First-principles data

We ran DFT (PBEsol) on Ba2Pd (Pnma) (r2SCAN structure, axes b < a < c) and found that its specific Sharvin conductance, (111) plane is 0.220 ×10¹⁵ S/m².

We ran LDA on r²SCAN+rVV10 geometries on a shorted thin-film capacitor of wurtzite-structured Al0.67Sc0.33N(0001) with Ta-terminated TaC(111) as top and bottom electrodes (8-cation-layer film, minority cations ordered in zigzag chains, NaCl-type TaC electrodes strained to the film's lattice, monodomain, sharp interfaces) (remark: the same calculation in HSE06 missed its lab check; carriers spilled into the film in r2SCAN+rVV10, so barriers and fields reflect a pinned band edge, not the interface) and found that its Schottky barrier for electrons Φ_Bn (P away from the contact) is 0.64 eV, its E_C − E_F at the interface that the polarisation points towards is -0.45 eV, its φ_Bp at the interface where P points from the electrode into the film is 1.74 eV and its depth of the valence-band maximum below the electrode Fermi level (P toward the interface) is 2.83 eV.

When *Al(C2H5)Cl → *Al(C2H5) + *Cl on RuAl(100) (Al-terminated) is calculated with rev-vdW-DF2 (remark: this method missed its lab check), the activation energy (E_a) relative to the adsorbed reactant state is 0.58 eV.

When Li2AuSn2 (I41/amd) (crystal structure from r2SCAN) is calculated with HSE06 + Boltzmann transport with a constant mean free path (remark: not checked against measurements), the transverse orbital magnetoresistance ratio averaged over three axes for field times mean free path of 100 T nm is 2.6 %, the transverse orbital magnetoresistance ratio averaged over three axes for field times mean free path of 1000 T nm is 52 %, the three-axis-averaged longitudinal orbital magnetoresistance at Bλ = 100 T·nm is 1.1 % and the three-axis-averaged longitudinal orbital magnetoresistance at Bλ = 1000 T·nm is 16 %.

When tetragonal Hf0.5Zr0.5O2:Si (P42/nmc, Si at 6.25% of cations) (film constrained in plane to the (001) net of the polar phase, biaxially strained by 0%, own lowest-energy orientation, alloy modeled by one Hf15Zr15Si2O64 SQS) is calculated with r²SCAN+rVV10 (remark: not checked against measurements; the tetragonal cell is distorted, and is tetragonal only on average), the calculated band gap (counting any defect levels) is 4.7 eV.

We ran r²SCAN+rVV10//rev-vdW-DF2 on O3(ads) → O2(ads) + O(ads) on the Cu(111) surface (remark: not checked against measurements) and found that its reaction energy with each species adsorbed separately is -1.96 eV.

We ran harmonic transition-state theory on optB88-vdW//rev-vdW-DF2 on Al(CH3O)I2* → AlI2* + CH3O* on Al-terminated Al3Ta(110) (remark: the same calculation in rev-vdW-DF2 missed its lab check on barriers; a stray imaginary mode, so a lower structure may lie near) and found that its log10(k_1/s⁻¹), forward step, T = 200 °C is 3.5, its log10(k_1/s⁻¹), forward step, T = 300 °C is 5.2, its log10(k_1/s⁻¹), forward step, T = 400 °C is 6.4, its log10 of the reverse reaction rate per site in s⁻¹ at unit coverages and 300 °C is 11.3 and its log10 of the reactive uptake coefficient per gas-surface collision at T = 300 °C is 0.0.

When a surface Mg atom (bonded to 5 O; 1.1 Å below the adsorbate-free surface's top heavy atom; one of 2 alike) beside intact adsorbed SiCl4 on (111) facet of MgO, hydroxylated to 13.1 bridging OH per nm² (adsorption density 1.09 nm⁻²) is calculated with r²SCAN on r²SCAN+rVV10 geometries (remark: a bond of the surface opens), the Q_Bader of Mg (ground state) is 1.66 e, the Bader charge of Mg with the core hole (hole charge included) is 2.29 e and the difference between the highest and lowest initial-state Mg 2p3/2 shifts of like atoms is 0.05 eV.

We ran PBEsol ΔSCF on r²SCAN+rVV10 geometries on a surface Ru atom (bonded to 9 Ru, and to I of the adsorbate; 1.2 Å below the adsorbate-free surface's top heavy atom; one of 2 alike) beside intact adsorbed HfI4 on Ru(0001)-p(2×2)-O (θ = 1/4, hcp sites) (adsorption density 0.99 nm⁻²) (remark: its lab check passed, but had no case like this; partly dissociated, with a bond stretched by over 18%; a bond of the surface opens) and found that its binding energy of the Ru 3d5/2 photoemission line (zero at the Fermi level, calibrated using one measured line) is 279.62 eV and its Ru 3d5/2 relative binding energy (substrate line set to zero) is -0.37 eV.

When the gas-phase dissociative electron attachment e⁻ + SbH2(NMe2) → SbH(NMe2)⁻ + H is calculated with ωB97M-V//ωB97X-D3(BJ) (remark: not checked against measurements), the reaction threshold energy from thermochemistry at 0 K is 1.49 eV.

We ran r²SCAN+rVV10 on a Zr atom (in Cl2HOZr; bonded to O and 2 Cl, and to 2 O of the surface) of the adsorbed product of the step O-ZrCl3* + H2O → O-ZrCl2(OH)* + HCl (earlier: ZrCl4 binds at O-H and loses Cl as HCl) on (101) surface of α-cristobalite SiO2 with a single-silanol density of 4.9 nm⁻² (adsorption density 0.61 nm⁻²) (remark: the product may have lower forms) and found that its interatomic distance between bonded Zr and O atoms is 1.92 Å, its smallest bond length d(Zr–Cl) is 2.36 Å, its longest Zr–Cl bond is 2.43 Å, its shortest Zr–O bond length to the surface is 1.95 Å, its length of the longest bond from zirconium to surface oxygen is 2.47 Å and its height above the topmost non-hydrogen atom of the adsorbate-free surface is 1.3 Å.

We ran optB88-vdW//r²SCAN+rVV10 on the reaction SiMe3(NMe2) → SiMe3* + NMe2* (SiMe3(NMe2) = (dimethylamino)trimethylsilane) on W(110), with half a layer of O in threefold hollows (2×1) (1.13 nm² cell) (remark: r2SCAN+rVV10 missed its lab check on barriers) and found that its E_TS − E_IS, with the adsorbed state as initial state (IS) is 0.73 eV and its apparent activation energy relative to the separated reactants is -0.16 eV.

When the vacancy-Se pair (V_Si–Se_Si) in diamond cubic Si (charge 0, spin 1, about C3v symmetry, nucleus: Si with 3 Si at 2.35 to 2.37 Å, with the most spin, mean of 3 alike) is calculated with PBEsol on HSE06 geometries (remark: the ground state is unsure), the spin density integrated over the atom's Voronoi cell is 0.307 electrons.

We ran a collision-limit estimate on PBE0-D3(BJ) on the gas-phase reaction CuCp(PMe3) → CuCp + PMe3 (remark: not checked against measurements) and found that its upper limit of log10 k∞ (k∞ in s⁻¹) at 200 °C is -5.8, its upper limit of log10 k∞ (k∞ in s⁻¹) at 300 °C is -1.5 and its upper limit of log10 k∞ (k∞ in s⁻¹) at 400 °C is 1.5.

We ran PBE0-D3(BJ) on gaseous NbI5 and found that its dipole moment (magnitude) is 0.00 D, its HOMO level is -7.27 eV, its calculated ε_LUMO − ε_HOMO is 2.99 eV, its zero-point vibration energy is 8.9 kJ mol⁻¹ and its standard molar entropy at 298 K is 475 J/(mol K).

We ran DD-r²SCAN on the vacancy-N pair (V_O–N_O) in InGaZnO4 (P2/m) (two O sites in an ordered cation arrangement, one with 2 Ga + 2 Zn neighbours (mean distance 2.03 Å), the other with 3 In + 1 Zn (mean distance 2.12 Å), net moment of 1 μB in charge state +2 and 0 μB in charge state +1, taking the metastable configuration of charge state +1) (remark: the pair isn't bound at some charges; such values missed their lab check) and found that its relaxation energy in charge state +2, from the equilibrium geometry of charge state +1 is 1.19 eV, its Huang–Rhys factor for lattice relaxation after the charge-state change +1 → +2, evaluated in charge state +2 is 48, its ħω_eff, charge state q = +2, along the +2/+1 configuration coordinate is 21 meV, its relaxation energy in charge state +1, from the equilibrium geometry of charge state +2 is 1.11 eV, its Huang–Rhys factor for lattice relaxation after the charge-state change +2 → +1, evaluated in charge state +1 is 43 and its ħω_eff, charge state q = +1, along the +2/+1 configuration coordinate is 22 meV.

When an O atom (neighbours Zn at 2.00 Å (which has 4 O), In at 2.15 Å (5 O), In at 2.19 Å (5 O), In at 2.20 Å (6 O)) in amorphous phase of In-Ga-Zn-O with 3:1:2 cation stoichiometry (undefected host, quenched structure no. 2) is calculated with DFT (r2SCAN) (remark: not checked against measurements; a learned potential made the glass), the initial-state O 1s core-level binding energy shift relative to the O average in the defect-free film is 0.50 eV.

We ran DD-r²SCAN on substitutional C on the O site (C_O) in m-HfO2 (O site in a shell of 3 Hf, mean radius 2.08 Å, charge states +4 and +3 with net moments of 0 μB and 1 μB respectively, the +3 state being metastable) (remark: it has rearranged away from the named sites) and found that its (4+/3+) transition level above the valence band is 3.29 eV and its (4+/3+) transition level below the conduction band is 3.29 eV.

We ran r²SCAN+rVV10 on w-CuI with a 180° domain wall on (21-30) (stepped IDB* (a kink each 2½ cells), propagating through movement of those kinks, under +3% c-plane biaxial strain) (remark: not checked against measurements) and found that its σ_DW is 39.5 mJ/m², its Peierls energy barrier for one-step translation of the whole domain wall is 37.6 mJ/m², its depinning field for rigid motion of the whole domain wall at 0 K is 22 MV/cm and its ΔP (across the wall) is 49.4 μC/cm2.

When Pca2₁ Hf0.5Zr0.5O2 with 6.25% Eu on cation sites, compensated by vacancies on 1.56% of O sites (stress-free, Hf15Zr15Eu2O63 SQS supercell, one configuration) is calculated with hybrid DFT (HSE06) (remark: not checked against measurements; 4f levels left out), the calculated band gap (counting any defect levels) is 4.9 eV.

When gaseous MoCl4(NCMe) (name: (acetonitrile)tetrachloromolybdenum) is calculated with PBE0-D3(BJ)//ωB97X-D3(BJ) (remark: not checked against measurements), the first vertical ionization energy is 8.16 eV, the first adiabatic ionization energy is 8.02 eV, the EA_v is 1.62 eV, the adiabatic electron affinity is 2.38 eV and the VDE of the anion is 3.07 eV.

We ran HSE06+rVV10 on r²SCAN+rVV10 geometries on one Li atom on free-standing monolayer graphene with a single C vacancy at 2% biaxial stretching (remark: not checked against measurements) and found that its penetration barrier through the sheet from the landing site is 2.35 eV.

We ran LC-ωPBE-D3(BJ)/SMD//B3LYP-D4 on the aqueous cleavage of the Sn-O bond of Sn(OH)3-OIn(OH)2(H2O) (a cluster model of an oxide of In, Ga, Zn or Sn, such as IGZO or ITO) by HF (explicit solvation by 3 further H2O, 1 mol dm⁻³ etchant, mechanism in which the metal first coordinates the new ligand) (remark: this method missed its lab check; the change with temperature is unreliable; the metal has fewer neighbors than in many solids, so may react far more easily than its film; the metal may hold too few waters; ωB97M-V's barriers on metals are below measured ones; forms with a further bridge, which can be much lower, were left out) and found that its log10 k (Eyring, per bond, k in s⁻¹, 80 °C, 1 M etchant) is 4.9.

We ran PBE0-D3(BJ) on gaseous [ZnH(OtBu)]2 and found that its r(Zn-H) between the central atom and the ligand is 1.519 Å, its smallest Zn-O interatomic distance, central atom to ligand is 1.933 Å, its longest Zn-O bond length, centre to ligand is 1.942 Å, its partial charge on the central Zn from IAO population analysis is 1.26 e, its QTAIM charge on the central Zn is 1.01 e and its central atom–central atom distance is 2.953 Å.

When F at the coherent interface of W(001) with TiN(001) (one impurity atom per 0.80 nm², near-coincidence match of 1:1 surface cells, in-plane rotation 0°, misfit accommodated by straining TiN 5.9% and 5.9%) is calculated with DFT (PBEsol) (remark: the same calculation in r2SCAN missed its lab check; an idealized interface, with no sites tried inside the TiN; a lower, rearranged form isn't counted), the change in ideal work of separation per segregant atom, Rice-Wang thermodynamic model, segregant on the TiN fracture surface (negative if embrittling) is -4.60 eV.

We ran B2GP-PLYP-D3(BJ)//ωB97X-D3(BJ) on gaseous WCl3Br⁻ (quartet, anion of: bromotrichlorotungsten) (remark: the doublet is spin-contaminated, so the true gap may differ much) and found that its E_el(doublet) − E_el(quartet) is 0.30 eV.

We ran hybrid DFT (HSE06) on P21/c ZrO2 co-doped with 6.25% Y on the cation sublattice and 3.12% F on the anion sublattice (stress-free, Zr30Y2O62F2 SQS supercell, one configuration) (remark: not checked against measurements) and found that its shortest pseudocubic lattice parameter is 5.175 Å, its middle pseudocubic lattice parameter is 5.205 Å and its length of the longest pseudocubic cell edge is 5.346 Å.

We ran r²SCAN+rVV10 on the polar Pca2₁ phase of ZrO2 with 3.12 cat.% Ga and 3.12 cat.% Nb (stress-free, Zr30GaNbO64 SQS supercell, one configuration) (remark: not checked against measurements) and found that its Hill average of the bulk modulus, K_H is 200 GPa and its shear modulus (Voigt–Reuss–Hill average) is 105 GPa.

We ran r²SCAN on r²SCAN+rVV10 geometries on a Cl atom (bonded to Si; accepting an H bond from O) of intact adsorbed SiHCl3 on a-Al2O3 (7.2 OH/nm²) (adsorption density 0.90 nm⁻²) (remark: one small patch, and a learned potential made the glass; the surface is metastable, as it has a lower form; at best metastable, as a reacted form is lower; a bond of the surface opens) and found that its Q_Bader of Cl (ground state) is -0.75 e, its Bader charge of Cl with the core hole (hole charge included) is 0.00 e and its ΔN_Bader of the adsorbate (core-hole state minus ground state, overestimates charge transfer) is 0.12.

When a single Cu interstitial in a-C:H with 36% H content (defect charge +1, ensemble average over cells) is calculated with DFT (r2SCAN) (remark: the glass is a bond-switching model), the atoms-in-molecules charge of Cu at the migration TS is 0.65 e, the total magnetic moment at the transition state of migration is 0 μB, the nearest-neighbour distance of Cu at the migration saddle point is 1.88 Å and the strain energy of the glass at the transition state of migration is -0.26 eV.

When F-atom loss on electron ionization of gaseous GaFI (products: GaI⁺ + F + 2 e⁻) is calculated with CCSD(T)//ωB97X-D3(BJ) (remark: not checked against measurements), the reaction threshold energy from thermochemistry at 0 K is 12.36 eV.

We ran scalar-relativistic ωB97M-V on an isolated pair of neutral H and Sb atoms (lowest electronic state found, head-on collision, by centre-of-mass energy) (remark: not checked against measurements) and found that its r_min at 1 eV is 1.220 Å, its r_min at 3 eV is 1.143 Å, its r_min at 10 eV is 0.984 Å, its r_min at 30 eV is 0.777 Å, its r_min at 100 eV is 0.534 Å and its r_min at 300 eV is 0.3573 Å.